We ran HSE06+D3(BJ) on a Te dopant on a Se site (next to 2 Ir and 1 Ni) in IrNiSe₄ in C2/m, no. 12 (1/24 substitution) and found that its substitution energy is 0.19 eV. When a Ge dopant on a Bi site (site 2 of 2) in SrBi₂ZrO₆ in R3, no. 146 (1/8 substitution) is calculated with N12, the substitution energy is 0.76 eV. We ran DFT-HSE06 on a Co dopant on a Ni site in Y₃NiAl₃ in P1̄, no. 2 (1/4 substitution) and found that its substitution energy is 0.98 eV. When an Al dopant on a Ge site (site 2 of 2) in MnFe₂Ge₃ in Cmmm, no. 65 (1/18 substitution) is calculated with SevenNet-0 (machine-learned potential), the substitution energy is -0.47 eV. When Co substituting for Pd in HfPdCu in P4/nmm (1 in 8) is calculated with PET-OMat-S (machine-learned potential), the substitution energy is 1.00 eV. When Sn substituting for Ga (site 1 of 2) in In2Ga3AlAs6 in P2 (1 in 6) is calculated with PBEsol+D3 (remark: doubtful: it includes the strain energy of another functional's geometry), the substitution energy is 1.03 eV. We ran BEEF-vdW on a Hg dopant on a Zn site (site 2 of 3) in Cd₃Zn₃S₂Se₄ in Cm, no. 8 (1/9 substitution) (remark: doubtful: it includes the strain energy of another functional's geometry) and found that its substitution energy is 1.41 eV. When a Tl dopant on an Al site in Au₅Ag₄Al in P4/mmm, no. 123 (1/4 substitution) is calculated with DFT-PBEsol, the substitution energy is 2.23 eV.